We ran rev-vdW-DF2 on the reaction MoHCp(CO)3* → MoHCp(CO)2* + CO* on Mo(110) precovered with 11.4 O per nm² (1.75 nm² surface supercell) (remark: the layer has a lower arrangement that the search missed) and found that its stretched Mo-C bond length in the TS geometry (bond breaking) is 2.77 Å, its magnitude of the imaginary frequency at the transition state in the rigid-slab approximation is 12 cm^-1, its q_Bader(ads) at the TS is -1.20 e and its ZPE correction to the forward barrier is 0.00 eV.
When *Mo(C₆H₆)₂(NH₃) → *Mo(C₆H₆)(NH₃) + *C₆H₆ on β-Mo₂N(001) (Mo/N-terminated) is calculated with rev-vdW-DF2, the stretched Mo-C bond length in the TS geometry (bond breaking) is 3.22 Å, the magnitude of the imaginary frequency at the transition state in the rigid-slab approximation is 21 cm^-1, the q_Bader(ads) at the TS is -1.23 e and the ZPE correction to the forward barrier is -0.04 eV.